Computed values

Al diffusion along the Σ17 (530)[001] symmetric tilt grain boundary in bcc Mo | DFT (PBEsol) (remark: the same calculation in r2SCAN missed its lab check; may depend on the cell's width) | migration barrier of the Al interstitial or interstitialcy (along [3-50]): 1.76 eV